formula & space group & method & result \\
\hline
orthorhombic Ta2V3Mo3 & No. 71 & r2SCAN & C11 335 GPa; C12 154 GPa; C13 171 GPa; C22 287 GPa; C23 189 GPa; C33 334 GPa \\
monoclinic ZrTa2Nb6 & No. 12 & r2SCAN & C46 15.5 GPa \\
Ti2V4O9 & P-3c1 & r2SCAN+U & C11 326 GPa; C12 153 GPa; C13 151 GPa; C33 321 GPa; C44 113 GPa; C14 -5.4 GPa \\
orthorhombic CaMgIn & No. 62 & r2SCAN & C11 50.3 GPa; C12 33.0 GPa; C13 19.1 GPa; C22 65.4 GPa; C23 33.0 GPa; C33 59.6 GPa \\
cubic TaNi4Cu & No. 216 & r2SCAN & C11 353 GPa; C12 174 GPa; C44 123 GPa \\
tetragonal SrPt2AlGe & No. 129 & r2SCAN & C11 145 GPa; C12 68.7 GPa; C13 94.4 GPa; C33 146 GPa; C44 49.9 GPa; C66 6.4 GPa \\
orthorhombic DyCo(CN)6·4H2O & No. 63 & r2SCAN+rVV10 & C11 69.1 GPa; C12 28.3 GPa; C13 40.9 GPa; C22 53.2 GPa; C23 35.7 GPa; C33 67.3 GPa \\
ScNi5Sb & P4/mmm & r2SCAN & C11 191 GPa; C12 120 GPa; C13 130 GPa; C33 215 GPa; C44 76.4 GPa; C66 78.4 GPa \\
triclinic C14H8Mn2N12W & No. 2 & r2SCAN+rVV10 & C11 45.9 GPa; C12 15.6 GPa; C13 14.7 GPa; C22 35.0 GPa; C23 2.4 GPa; C33 54.0 GPa \\
orthorhombic MgScVS4 & No. 74 & r2SCAN & C44 39.1 GPa; C55 40.7 GPa; C66 18.5 GPa \\
orthorhombic ZrGeTeSe3 & No. 36 & r2SCAN+rVV10 & C11 108 GPa; C12 14.1 GPa; C13 14.6 GPa; C22 28.0 GPa; C23 16.9 GPa; C33 75.7 GPa \\
DyTiO3Cl & C2/m & r2SCAN & C46 5.4 GPa \\